We ran ωB97M-V//PBE0-D3(BJ) on the gas-phase reaction GeEt4 + HF → GeEt3F + C2H6 and found that its ΔH_rxn at 298 K is -96.7 kJ mol⁻¹, its G(products) − G(reactants) at 298 K and 1 bar is -104 kJ mol⁻¹, its G(products) − G(reactants) at 500 K and 1 bar is -109 kJ mol⁻¹ and its G(products) − G(reactants) at 700 K and 1 bar is -114 kJ mol⁻¹.